Computed values

Task: estimate the PBE+D3(BJ) result for Al₃N₂P [#36].
Answer: electron effective mass 0.39 electron masses

Q: What does DFT (PBEsol) give for AlGaIn₂Sb₄ [#121]?
A: The formation energy is -0.09 eV per atom.

Q: What does RPBE give for TiPtSi2 [Pmn21]?
A: The density of states within about 0.2 eV of the Fermi level is 0.424 states/eV per atom.

Q: What does PET-OMat-S (machine-learned potential) give for Ag₄Li₃Zn [#229]?
A: The bulk modulus is 55 GPa.

Q: What does DFT (PBEsol) give for AuCuIn₄ [#97]?
A: The formation energy is -0.11 eV per atom.

Task: estimate the DFT (PBE) result for Ge₃Sn₅ [#8].
Answer: density 5.023 g/cm³, mean distance to the nearest neighbour 2.672 Å, lattice constant a 11.05 Å, lattice constant b 4.480 Å, lattice constant c 10.83 Å and β of the conventional cell 90.10 °

Q: What does SevenNet-0 (machine-learned potential) give for GeO₁₂Si₄Sn [#21]?
A: The volume is 15.7 Å³ per atom.

Task: estimate the DFT (PBE) result for the (010) surface of LaCu2InO4 [C2/m] (9.1 Å film).
Answer: surface energy 0.56 J/m²